First-principles data

At the PBEsol level, orthorhombic PdPtS2 (space group Pmmm) (Pmmm-type order, 33% pairs of dissimilar atoms) (remark: doubtful: it includes the strain energy of another functional's geometry) shows a ΔH_f of -0.42 eV atom⁻¹.